{"formula": "FeSi2C6P6", "sg": "P-31m", "xc": "r²SCAN+rVV10", "incompressibility [GPa]": 36}
{"formula": "CBrN", "sg": "R3m", "xc": "rVV10", "hole effective mass (harmonic mean over directions) [mₑ]": 1.572}
{"formula": "Cu-Ag compound Cu₃Ag", "sg": "P6₃/mmc, hexagonal", "xc": "MS-PBEl", "volume per atom [Å³ per atom]": 12.8}
{"formula": "cesium silver rhodium fluoride Cs₂AgRhF₆", "sg": "Fm3̄m, cubic", "xc": "PET-MAD-S 1.6 (machine-learned potential)", "Voigt–Reuss–Hill shear modulus [GPa]": 14.88, "Young's modulus E in the Hill approximation [GPa]": 40.82, "C11 [GPa]": 68.62, "C12 [GPa]": 45.06, "C44 [GPa]": 17.40, "Poisson's ratio (Voigt–Reuss–Hill average)": 0.371}
{"formula": "titanium tungsten oxide Ti₂W₃O₁₂", "sg": "Pbcn, orthorhombic", "xc": "HSE06 hybrid DFT", "maximum spin magnetic moment on a single atom [μ_B]": 0.708}
{"formula": "rubidium calcium magnesium antimonide Rb₂CaMgSb₂", "sg": "P4̄m2, tetragonal", "xc": "DFT (PBEsol)", "average electron effective mass [mₑ]": 0.16}
{"formula": "magnesium zinc oxide MgZn₂O₃", "sg": "I4̄m2, tetragonal", "xc": "MACE-MPA-0 (machine-learned potential)", "volume per atom [Å³ per atom]": 12.4}
{"formula": "C₂CuN₂Se₂", "sg": "C2/m, monoclinic", "case": "pressurized to 0.5 GPa", "xc": "r²SCAN+D3(BJ)", "lattice parameter a [Å]": 11.97, "lattice parameter b [Å]": 3.519, "c-axis length [Å]": 5.775, "theoretical density [g/cm3]": 3.752, "mean distance to the closest neighbouring atom [Å]": 1.535, "minimum first-shell coordination distance d_min of N [Å]": 1.161}
{"formula": "Na4In4As3P", "sg": "P1", "xc": "sX-LDA", "computed minimum direct band gap [eV]": 0.629}
{"formula": "InGa₄N₃Bi₂", "sg": "R3m, rhombohedral", "xc": "r2SCAN meta-GGA", "DOS within ~0.2 eV of E_F [states/eV per atom]": 0.269}
{"formula": "Ga₃B₃As₄Bi₂", "sg": "P3m1, trigonal", "case": "[112̄0] axis strained uniaxially by +3%", "xc": "r2SCAN meta-GGA", "volume per atom [Å³ per atom]": 21.0}
{"formula": "hydrogen bromide phase III", "case": "-2.4% (001) biaxial strain", "xc": "PBEsol+D3(BJ)", "hole effective mass (harmonic mean over directions) [mₑ]": 1.131}
{"formula": "La-Mn-Ti-Sn compound LaMnTiSn₂", "sg": "I4̄m2, tetragonal", "xc": "DFT-LDA", "remark": "doubtful", "magnetization M [μB per atom]": 0.34}
{"formula": "CmPd3", "sg": "Pm-3m", "xc": "rVV10", "DOS within ~0.4 eV of E_F [states/eV per atom]": 0.541, "maximum spin magnetic moment on a single atom [μ_B]": 6.629}
{"formula": "C₄F₆", "sg": "R3̄m, rhombohedral", "case": "pressurized to 3 GPa", "xc": "HSE06+D3", "computed bandgap [eV]": 7.51}
{"formula": "In6AlP5Sb2", "sg": "R3m", "xc": "GAM", "remark": "doubtful: it includes the strain energy of another functional's geometry", "heat of formation [eV per atom]": 0.06}